{"compound": "tetragonal TiW7", "space_group": "P-4m2, no. 115", "system": "Nb_Ti, 1 in 4", "method": "DFT (PBEsol)", "mean density of states in a window of roughly ±0.4 eV centred on EF [states/eV per atom]": 0.613}
{"compound": "orthorhombic ZrTiAs2Se2", "space_group": "Imm2, no. 44", "method": "DFT (r2SCAN)", "mean density of states in a window of roughly ±0.4 eV centred on EF [states/eV per atom]": 0.221}